We ran r²SCAN on an O atom (bonded to 4 In; 3.23 Å from the defect) at an O vacancy with one H 2.9 Å away (charge -1; as H on metal; the missing O was bonded to 2 In, 1 Ga and 1 Zn; the metals nearest to the vacant site are Ga at 1.4 Å, In at 2.0 Å, In at 2.2 Å, Zn at 2.4 Å and Ga at 3.2 Å) in amorphous mixed oxide of indium, gallium and zinc in the atomic proportions 3:1:1 (remark: such values missed their lab check; a learned potential made the glass; the structure isn't a minimum in HSE06; it may ionize in a larger cell; metals trap two of the electrons, and in HSE06 such forms are almost never as stable as charge +1) and found that its ¹⁷O QCC (C_Q) is -2.55 MHz and its EFG asymmetry parameter η is 0.58.
When the gas-phase protolysis Ga(CH3)3 + CH3C(O)OH → Ga(CH3C(O)O)(CH3)2 + CH4 is calculated with ωB97M-V//ωB97X-D3(BJ), the ΔrH(298 K) is -159.5 kJ mol⁻¹, the Gibbs free energy of reaction at 100 °C and 1 bar is -143.4 kJ mol⁻¹, the Gibbs free energy of reaction at 200 °C and 1 bar is -139.1 kJ mol⁻¹, the Gibbs free energy of reaction at 300 °C and 1 bar is -134.7 kJ mol⁻¹ and the Gibbs free energy of reaction at 400 °C and 1 bar is -130.3 kJ mol⁻¹.
We ran RPBE on r²SCAN geometries on Zn on B's site in HfB2 (P6/mmm) (rich limits set by the pure elements or spontaneous vacancies, ignoring other compounds) (remark: not checked against measurements; may not be converged with the cell's size) and found that its Zn impurity formation energy in the Hf-rich limit, referenced to bulk Zn is 1.70 eV and its Zn impurity formation energy in the B-rich limit, referenced to bulk Zn is 3.17 eV.
We ran B2GP-PLYP-D3(BJ)//ωB97X-D3(BJ) on GeCl3(hfac) + e⁻ → GeCl3 + hfac⁻ (gas-phase DEA) (hfac: hexafluoroacetylacetonato) (remark: not checked against measurements) and found that its 0 K thermochemical limit for the reaction is -0.99 eV.
We ran r²SCAN on an extra Ir atom in amorphous Ta3N5 (charge +2, mean over cells' lowest sites) (remark: a learned potential made the glass; charge or spin leaves the guest in some cells) and found that its electrons lost by Ir according to Bader charge analysis is 0.88 e and its net spin moment is 1 μ_B.
When an ordered monolayer of the phosphonic acid C7H9O3P (R-PO(OH)2 → RPO3H* + H*, R = benzyl, H* on a surface anion) on bare (10-10) surface of GaN (4.06 molecules per nm², 2 per cell) is calculated with BEEF-vdW on rev-vdW-DF2 geometries (remark: this kind of calculation missed its lab check; such changes were mostly too negative; protons moved, so the layer isn't quite the equation's product), the coating-induced vacuum level shift without band bending is 0.79 eV.
We ran RPBE//r²SCAN+rVV10 on the reaction H2O(g) → O(surface) + H2(g) on Ge(100)-(2×1), with one Cl on each dimer atom, after adsorbing 12.5 O per nm² (1.28 nm² cell) (remark: r2SCAN+rVV10 missed its lab check on metals; a rebuilt layer, which a real surface needn't reach) and found that its average reaction energy from zero to this coverage is 0.31 eV.
We ran DLPNO-CCSD(T)/CBS//B3LYP-D4 plus ωB97M-V/SMD solvation on the Si–Si bond of the Si cluster SiHF2–SiH3 oxidized by aqueous H2O2 in the presence of F⁻ (3 further explicit waters, etchant at 1 mol/L, its parts already together, multistep oxidation) (remark: this method missed its lab check) and found that its maximum Gibbs energy rise from the reactants or any on- or off-path minimum to a later transition state at 25 °C is 64.5 kJ mol⁻¹ and its log10(k_Eyring/s⁻¹) per bond at 25 °C with 1 mol/L pre-associated etchant is 1.5.
When an N atom (bonded to 2 C and Hf, and to Si of the surface; one of 2 alike) of intact adsorbed Hf(NEtMe)4 on bare Si(100), with buckled dimers (p(2×2)) (coverage 0.42 per nm²) is calculated with HSE06 ΔSCF on r²SCAN+rVV10 geometries (remark: not checked against measurements), the N 1s binding energy shift vs. N bound to 2 C and Hf in gaseous TEMAH is 1.44 eV.
When Ru_Ge in rutile GeO2 (P42/mnm) (net spin 3 μB at charge +1 and 2 μB at charge 0) is calculated with HISS (remark: this method missed its lab check), the (+/0) thermodynamic transition level above the valence band edge is 1.24 eV and the (+/0) thermodynamic transition level below the conduction band edge is 3.80 eV.
When K on Al's site in Ta2AlC (P63/mmc) is calculated with r²SCAN (remark: not checked against measurements), the solution energy of K relative to bulk K and bulk Al is 5.89 eV.
When a surface Si atom (bonded to 4 Ni and Si, and to Zr of the adsorbate; 0.2 Å above the adsorbate-free surface's top heavy atom) beside intact adsorbed Zr(NEtMe)4 on clean NiSi(010) surface (indexed in Pnma with b as the shortest axis) (coverage 0.44 per nm²) is calculated with r²SCAN on r²SCAN+rVV10 geometries (remark: the thin slab distorts; the surface is metastable, as it has a lower form; partly dissociated, with a bond stretched by over 18%), the ground-state q_Bader(Si) is 0.00 e and the Bader charge on Si in the core-hole state, including the charge of the hole is -0.68 e.
We ran TASK on r²SCAN geometries on Zn-site-doped ZnTe (F-43m) with 5.6×10²⁰ Cu atoms per cm³ (3.12% of that sublattice) (periodic array of neutral dopants, at the undoped r2SCAN+rVV10 lattice, no spin-orbit coupling) (remark: the same calculation in HSE06 missed its lab check) and found that its Burstein–Moss shift ΔEBM (undoped host, rigid bands, same hole concentration) is 0.281 eV, its rigid-band m*_opt of the dopant-free host at matched hole concentration is 0.518 m_e and its unscreened Drude plasma frequency of the pure host with equivalent rigid-band hole doping is 1.22 eV.
When the reaction Si-Si + H2 → Si-H + H-Si of one molecule with one Si-Si bond in amorphous SiO_x network with stoichiometry x = 1.5 (represented by Si44O66) (at one 2.36 Å bond picked for a low transition state, with the attacked Si bonded to 2 O and 2 Si, and the leaving Si to 2 O and 2 Si at angles of 97°, 115° and 117° to the bond) is calculated with PBE0-D3(BJ) on r²SCAN+rVV10 geometries (remark: the glass is a bond-switching model), the calculated Eg (Γ point, unreacted cell without the molecule) is 4.58 eV, the calculated supercell band gap at Γ with the unreacted molecule nearby is 4.67 eV and the calculated Γ-point band gap of the product supercell is 4.96 eV.
When the removal of one surface atom as Mo(g) on initially bare Mo(100), after adsorbing 10.1 Br per nm² (0.79 nm² cell) is calculated with r²SCAN+rVV10 (remark: not checked against measurements; an upper bound; r2SCAN+rVV10's magnetism here may be an artefact), the E_rem, lowest value among the sites found, any ligands sourced from the surface is 6.04 eV.
We ran r²SCAN on an In atom (bonded to 5 O; 3.21 Å from the defect) at interstitial H (charge -1; as H on metal; nearest metals Ga at 1.7 Å, In at 1.9 Å, In at 2.9 Å, In at 3.2 Å and Ga at 3.6 Å) in amorphous oxide of In and Ga in the atomic ratio 2:1 (remark: not checked against measurements; a learned potential made the glass; usually not the lowest form at this charge; without the cell's charged background, about 0.2 eV higher per unit of positive charge; with the core hole its sign may differ) and found that its initial-state indium 1s core-electron binding energy minus its mean value in the film without defects is 0.07 eV and its In 1s binding energy shift without final-state effects, relative to the same atom in the absence of the defect is 0.03 eV.
We ran ωB97X-D3(BJ) on the gas-phase ligand-exchange reaction TaH3I2 + AlH3 → TaH4I + AlH2I and found that its distance between the newly bonded Ta and H atoms in the first product is 1.75 Å, its MBO of the newly formed Ta–H bond in product 1 is 0.97, its partial atomic charge (Hirshfeld) on Ta in product 1 is 0.52 e, its r_Al–I (new bond in product 2) is 2.45 Å, its Mayer bond order of the new Al-I bond in the second product is 1.20 and its q(Al) (Hirshfeld, second product) is 0.46 e.
When the loss of one F atom from adsorbed SiClF3 to the Si/Ti-terminated Ti5Si3(0001) surface, leaving SiClF2* and F* is calculated with optB88-vdW//rev-vdW-DF2 (remark: not checked against measurements; the program warned about an electronic state), the ΔE_rxn (species adsorbed separately) is -1.42 eV.
We ran HSE06 on the Sn_Hf–C_O complex in monoclinic HfO2 (P21/c) (on the O site with 4 Hf neighbours at a mean 2.20 Å, net spin 2 μB at charge 0 and 1 μB at charge -1, in a metastable form at charge 0) (remark: one charge is never the lowest (negative U); the host also self-traps holes; such values missed their lab check) and found that its free-to-bound emission linewidth at 0 K (hole capture in charge state -1) is 0.49 eV.
When the V_N–B_Al complex in AlN (net spin 0 μB at charge +1 and 1 μB at charge 0) is calculated with HISS, the mass-weighted structural difference ΔQ = (Σ mi ΔR_i²)^½ between charge states +1 and 0 is 1.09 amu^½ Å and the largest atom displacement on changing charge state, +1/0 is 0.21 Å.
We ran HSE06 on O vacancy near the amorphous HfO2/amorphous Al2O3 interface (0.1 Å into the amorphous Al2O3 from interface 1, total charge +2, reaction: H in the O vacancy + H on a nearby anion → the vacancy + H2) (remark: one path at one site in one model; the vacancy has moved by the end; not checked against measurements) and found that its ETS − EFS is 1.28 eV and its energy of reaction (final minus initial state) is -0.87 eV.
We ran RPBE on r²SCAN geometries on substitutional Re on the Cu site in amorphous Cu50Ta50 (mean over sites) (remark: not checked against measurements; a learned potential made the glass; only 2 sites gave a value; sites were chosen for an easy hop of the host's atom) and found that its vacancy binding energy, Eb, with a neighbouring Cu vacancy (positive if attractive) is 0.02 eV and its Em into a neighbouring V_Cu is 0.69 eV.
We ran PBEsol on Mo at the Ir(111)/N-terminated wurtzite AlN(000-1) coincidence interface (one solute atom per 0.77 nm², matched at 4:3 surface cells, rotated by 30°, AlN strained by 1% and 1%) (remark: the same calculation in r2SCAN missed its lab check; an idealized interface, with no sites tried inside the AlN; the fracture surfaces are metastable; includes a transfer of charge that parted faces wouldn't have) and found that its Rice-Wang embrittlement energy per solute atom, signed negative for embrittlers and positive for cohesion enhancers, solute ending up on the AlN fracture surface is -1.24 eV.
When the ligand transfer F* + B(CH3)3 → CH3* + BF(CH3)2, which hands CH3 to the added Al atom (originally bonded to 5 F) on α-AlF3(01-12) decorated with a single added AlF3 unit (1.92 nm² cell) is calculated with r²SCAN+rVV10 (remark: not checked against measurements; the product has a lower form), the E_rxn, isolated reactants to isolated products is 0.64 eV and the product desorption energy is 0.68 eV.